Formula & Space group & System & Functional & Remark & Result \\
\hline
Al3In3N4P2 & Amm2 & - & PET-OMAD-S (machine-learned potential) & doubtful: it includes the strain energy of another functional's geometry & ΔH_f -0.14 eV atom⁻¹ \\
LaLiOS & P4/nmm & - & MACE-MPA-0 (machine-learned potential) & - & atomic volume 17.6 Å3/atom \\
Cs2Pb2Br3I3 & Cmmm & - & SevenNet-0 (machine-learned potential) & - & K_0 18 GPa \\
monoclinic Ni3GeSi2 & #6 & +1% strain applied along the [001] axis & r2SCAN meta-GGA & - & lattice parameter a 5.725 Å; unit cell dimension b 3.095 Å; lattice parameter c 8.069 Å; ρ_calc 7.083 g/cm3; ⟨d_NN⟩ 2.328 Å; minimum first-shell distance around Ni 2.300 Å \\
monoclinic ordered In2S1.5Se1.5 & #10 & - & PBE+D3(BJ) & - & ΔH_f -0.56 eV atom⁻¹ \\
trigonal WVS2Se2 & #156 & external pressure of 1.5 GPa & r2SCAN+rVV10 & - & DOS within ~0.2 eV of E_F 0.127 states/eV per atom; spin polarization P close to the Fermi level -64.91 %; maximum local spin moment 0.970 μ_B \\
tetragonal Ge2HfTiO6 & #123 & - & HSE06 hybrid DFT & - & calculated VBM–CBM gap 2.30 eV \\
ScAlGaN3 & P3m1 & - & DFT (PBEsol) & - & elastic stiffness c13 93.92 GPa; elastic stiffness c33 504.9 GPa; elastic stiffness c44 118.3 GPa; Poisson's ratio ν_H in the Hill approximation 0.244; polycrystalline longitudinal sound velocity 8.945 km s⁻¹; transverse acoustic velocity v_T in polycrystalline form 5.202 km s⁻¹ \\
orthorhombic Ga2AlAs3 & #44 & - & PBEsol+D3(BJ) & - & atomic volume 22.4 Å3/atom \\
tetragonal LaFe9Ge4 & #140 & - & DFT (PBE) & - & ΔH_f -0.21 eV atom⁻¹ \\
trigonal H2CdO2 & #164 & - & PBE+D3(BJ) & - & calculated direct band gap 2.045 eV \\
monoclinic Cr3MnSe4 & #10 & - & RPBE & - & net magnetic moment μ 0.09 μB/atom \\